Simulation summary

- SiO2(101) (α-cristobalite, 4.9 single silanols/nm²), band of the bend of OH bonded to Si (mixed with the motion of the slab's own bonds; the lower in wavenumber of 2 such; one mode per cell) at the reacting site after the step O-HfCl3* + MeNH2 → O-HfCl2(NHMe)* + HCl (earlier: HfCl4 binds at O-H and loses Cl as HCl), supercell cross-section 1.6 nm²: r2SCAN+rVV10 (remark: the product may have lower forms; less sure, as it couples to atoms that were held) relative weight of the specified vibration in the band 71 %